DFT results

Within DFT (PBEsol), C40 TiSi2 (P6222) is found to have a mass density of 4.17 g/cc, an E_compound − E_competing phases of 15 meV atom⁻¹ and a N(EF) of 0.42 per eV per atom. In experiments on TiSi2 (Fddd), the density is 4 g/cm³ (300 K).

Within DFT (r2SCAN), AuTh2Nb3O12 (C2/c) is found to have a mass density of 7.55 g/cc and an atomisation energy per atom of 6.84 eV/atom.

Within r2SCAN+rVV10, CaPb2ZnTe2O12 (P-3) is found to have a mass density of 6.96 g/cc, an E_compound − E_competing phases of 50 meV atom⁻¹ and an atomisation energy per atom of 4.17 eV/atom.

Hf3Ta2W2B6C4 (P-6m2) was studied in DFT (r2SCAN), where its mass density equals 13.10 g/cc, its E_compound − E_competing phases equals 146 meV atom⁻¹, its atomisation energy per atom equals 7.60 eV/atom and its N(EF) equals 0.30 per eV per atom.

Within DFT (r2SCAN), Tl2TiNb12O33 (Cmmm) is found to have a mass density of 4.86 g/cc, an E_compound − E_competing phases of 20 meV atom⁻¹ and an atomisation energy per atom of 6.54 eV/atom.

CaNi4O8 (P6_3/mmc) was studied in r2SCAN+U+rVV10, where its mass density equals 4.37 g/cc and its E_compound − E_competing phases equals 46 meV atom⁻¹.

NaZr27Bi18N18 (P3m1) was studied in DFT (r2SCAN), where its mass density equals 8.26 g/cc, its atomisation energy per atom equals 5.58 eV/atom and its N(EF) equals 0.342 per eV per atom.

Mg2Ni2Al (I4/mmm) was studied in DFT (r2SCAN), where its mass density equals 4.40 g/cc, its E_compound − E_competing phases equals 31 meV atom⁻¹, its atomisation energy per atom equals 3.60 eV/atom and its N(EF) equals 0.48 per eV per atom.